First-principles data

Within r²SCAN, Sr6AgZn2 (No. 12) is found to have a mean Bader charge (Sr) of 0.94 e, a mean Bader charge (Ag) of -2.02 e and a mean Bader charge (Zn) of -1.81 e.
CeHICl (P-3m1) was studied in r²SCAN+rVV10, where its field gradient Vzz (H) equals -0.39 ×10²¹ V/m², its field gradient's asymmetry (H) equals 0.00, its quadrupole coupling size (H) equals 0.027 MHz, its highest NQR line (H) equals 0.020 MHz, its field gradient Vzz (I) equals 6.46 ×10²¹ V/m² and its field gradient's asymmetry (I) equals 0.00.